| formula | symmetry | theory | result |
|---|---|---|---|
| V2Mg2CuO8 | #14 | r2SCAN | elastic modulus c46 -7.6 GPa |
| InV3Sb5 | #191 | r2SCAN+rVV10 | site-projected magnetic moment of In 0.04 μB |
| U3K4Si4O17 | #12 | r2SCAN+U | Vzz(Si) 1.92 ×10²¹ V/m²; quadrupole asymmetry parameter for silicon 0.60 |
| YCrTiO5 | Pbam | r2SCAN+U | elastic modulus c11 204 GPa; elastic modulus c12 122 GPa; elastic modulus c13 138 GPa; elastic modulus c22 350 GPa; elastic modulus c23 115 GPa; elastic modulus c33 318 GPa |
| Sn2CaK2S4 | #12 | r2SCAN+rVV10 | average volume of potassium atoms by Bader partitioning 22.1 Å3; average volume of calcium atoms by Bader partitioning 13.1 Å3; average volume of tin atoms by Bader partitioning 26.6 Å3; average volume of sulfur atoms by Bader partitioning 35.8 Å3 |
| BaYTl2 | P4/mmm | r2SCAN | ρλ product along the least favorable axis 34.2 ×10⁻¹⁶ Ω m² |
| AuCuNbTi | #99 | r2SCAN | PDOS(EF) of titanium 3d orbitals per eV per atom of Ti 0.68; PDOS(EF) of niobium 4d orbitals per eV per atom of Nb 1.14; PDOS(EF) of copper 3d orbitals per eV per atom of Cu 0.12; PDOS(EF) of gold 5d orbitals per eV per atom of Au 0.052 |
| TiNb3C4 | Cmmm | r2SCAN | bulk elastic modulus 301 GPa |
| RaSrCo2O6 | Amm2 | r2SCAN+U | absolute local spin moment on Co including SOC 0.97 μB |
| perovskite CrTlO3 | - | r2SCAN with spin–orbit coupling | orbital magnetic moment of chromium with spins along the b axis -0.025 μB; Cr orbital moment for magnetization along the c axis -0.026 μB |
| ferroelectric RbH2PO4 | Fdd2 | r2SCAN | Pugh ratio (K/G) 2.01; speed of longitudinal sound waves 3.98 km s⁻¹; shear-wave speed cs 2.18 km s⁻¹; Debye-averaged speed of sound 2.43 km s⁻¹; θD 305 K; lower limit of lattice thermal conductivity 0.83 W/m·K |
| SrZnOS | Cmc21 | r2SCAN | elastic modulus c11 122 GPa; elastic modulus c12 53.2 GPa; elastic modulus c13 25.5 GPa; elastic modulus c22 94.5 GPa; elastic modulus c23 37.2 GPa; elastic modulus c33 148 GPa |
| Zn4Cu3MgLa2 | #115 | r2SCAN | ε2^inter(3 eV) 7.0; ε2^inter(5 eV) 4.8 |
| BiZr2Sc2As | #107 | r2SCAN | ρλ product along the least favorable axis 33.5 ×10⁻¹⁶ Ω m² |
| PdTlTeO6 | #163 | HSE06 | computed Eg 0.0 eV |
| BiNaCs2 | #63 | r2SCAN+rVV10 | ⟨q_Bader⟩(Cs) 0.65 e; ⟨q_Bader⟩(Na) 0.68 e; ⟨q_Bader⟩(Bi) -1.97 e |